First-principles data

Cu4Co3IrTe8 in R-3m | r2SCAN+rVV10 | energy of formation: 0.07 eV per atom